Computed values

| Formula | Symmetry | System | Method | Remark | Result |
|---|---|---|---|---|---|
| Mn2OsSi | Pmmm | -1.2% biaxial strain in the (100) plane | DFT-PBEsol | doubtful | longest distance from Os to its first shell of neighbours 2.501 Å; strain normal to the (100) plane 1.218 % |
| monoclinic OsHBr6 | C2/m | under 2 GPa | r2SCAN+D3(BJ) | - | longest distance from Os to its first shell of neighbours 2.505 Å; change in volume -10.15 % |